DFT results

Crystal; Symmetry; Functional; Average volume per atom [Å³/atom]
Zr4AsN2S; P-6m2; r²SCAN; 15
Hf2Ag3Au; P4mm; r²SCAN; 18